First-principles data

Zr4ZnO2 (Cmcm) was studied in DFT-r2SCAN (remark: metallic, and in good metals electrons carry most of the heat), where its Pugh ratio (K/G) equals 2.04, its speed of sound (longitudinal) equals 6.14 km s⁻¹, its shear sound velocity equals 3.34 km s⁻¹, its average speed of sound equals 3.73 km s⁻¹, its Debye temperature θD equals 446 K and its theoretical minimum κL equals 1.2 W/m·K.
SrZnNiF6 (P-31c) was studied in r2SCAN+U, where its Pugh ratio (K/G) equals 2.79, its speed of sound (longitudinal) equals 5.15 km s⁻¹, its shear sound velocity equals 2.54 km s⁻¹, its average speed of sound equals 2.85 km s⁻¹, its Debye temperature θD equals 352 K and its theoretical minimum κL equals 0.98 W/m·K.
Within DFT-r2SCAN, Ti6CuGa5 (Cmmm) (remark: metallic, and in good metals electrons carry most of the heat) is found to have a Pugh ratio (K/G) of 1.90, a speed of sound (longitudinal) of 5.79 km s⁻¹, a shear sound velocity of 3.22 km s⁻¹, an average speed of sound of 3.58 km s⁻¹, a Debye temperature θD of 430 K and a theoretical minimum κL of 1.1 W/m·K.
Co2Ni9Pd (P4/mmm) was studied in DFT-r2SCAN (remark: metallic, and in good metals electrons carry most of the heat), where its Pugh ratio (K/G) equals 2.22, its speed of sound (longitudinal) equals 5.97 km s⁻¹, its shear sound velocity equals 3.16 km s⁻¹, its average speed of sound equals 3.54 km s⁻¹, its Debye temperature θD equals 473 K and its theoretical minimum κL equals 1.4 W/m·K.
Within DFT-r2SCAN, Sc3ZrPt2 (Pmc21) (remark: metallic, and in good metals electrons carry most of the heat) is found to have a Pugh ratio (K/G) of 3.18, a speed of sound (longitudinal) of 4.23 km s⁻¹, a shear sound velocity of 1.99 km s⁻¹, an average speed of sound of 2.24 km s⁻¹, a Debye temperature θD of 244 K and a theoretical minimum κL of 0.61 W/m·K.
Within DFT-r2SCAN, Rb2Pd3US6 (Fmmm) is found to have a Pugh ratio (K/G) of 2.64, a speed of sound (longitudinal) of 2.98 km s⁻¹, a shear sound velocity of 1.50 km s⁻¹, an average speed of sound of 1.68 km s⁻¹, a Debye temperature θD of 170 K and a theoretical minimum κL of 0.38 W/m·K.
Within DFT-r2SCAN, Ta2FePtSn2 (I-42d) is found to have a Pugh ratio (K/G) of 2.23, a speed of sound (longitudinal) of 4.81 km s⁻¹, a shear sound velocity of 2.55 km s⁻¹, an average speed of sound of 2.85 km s⁻¹, a Debye temperature θD of 319 K and a theoretical minimum κL of 0.78 W/m·K.
Within DFT-r2SCAN, La3Rh2Pt7 (R-3m) (remark: metallic, and in good metals electrons carry most of the heat) is found to have a Pugh ratio (K/G) of 3.06, a speed of sound (longitudinal) of 4.10 km s⁻¹, a shear sound velocity of 1.96 km s⁻¹, an average speed of sound of 2.20 km s⁻¹, a Debye temperature θD of 245 K and a theoretical minimum κL of 0.63 W/m·K.
HfTe (Pnma) was studied in DFT-r2SCAN (remark: metallic, and in good metals electrons carry most of the heat), where its Pugh ratio (K/G) equals 1.81, its speed of sound (longitudinal) equals 3.99 km s⁻¹, its shear sound velocity equals 2.25 km s⁻¹, its average speed of sound equals 2.50 km s⁻¹, its Debye temperature θD equals 259 K and its theoretical minimum κL equals 0.57 W/m·K.
Within DFT-r2SCAN, Mo2ZnC (R3m) (remark: metallic, and in good metals electrons carry most of the heat) is found to have a Pugh ratio (K/G) of 1.79, a speed of sound (longitudinal) of 6.31 km s⁻¹, a shear sound velocity of 3.57 km s⁻¹, an average speed of sound of 3.97 km s⁻¹, a Debye temperature θD of 501 K and a theoretical minimum κL of 1.3 W/m·K.
Within DFT-r2SCAN, Fe2NiAl4 (I4/mmm) (remark: metallic, and in good metals electrons carry most of the heat) is found to have a Pugh ratio (K/G) of 1.51, a speed of sound (longitudinal) of 6.92 km s⁻¹, a shear sound velocity of 4.11 km s⁻¹, an average speed of sound of 4.55 km s⁻¹, a Debye temperature θD of 568 K and a theoretical minimum κL of 1.5 W/m·K.
Within DFT-r2SCAN, AgPtF6 (P-1) is found to have a Pugh ratio (K/G) of 2.71, a speed of sound (longitudinal) of 2.86 km s⁻¹, a shear sound velocity of 1.42 km s⁻¹, an average speed of sound of 1.60 km s⁻¹, a Debye temperature θD of 199 K and a theoretical minimum κL of 0.56 W/m·K.